Computed values

When CaY2AlO [P4/mmm, No. 123] is calculated with SevenNet-0 (machine-learned potential), the C44 is 32.77 GPa, the ν_VRH is 0.305, the vL (polycrystal) is 5.757 km s⁻¹, the polycrystalline transverse sound velocity is 3.047 km s⁻¹ and the ΘD (elastic) is 364.5 K. We ran MACE-MPA-0 (machine-learned potential) on TaZnGaGe [I-4m2] and found that its C44 is 55.46 GPa, its ν_VRH is 0.267, its vL (polycrystal) is 4.543 km s⁻¹, its polycrystalline transverse sound velocity is 2.563 km s⁻¹ and its ΘD (elastic) is 340.7 K.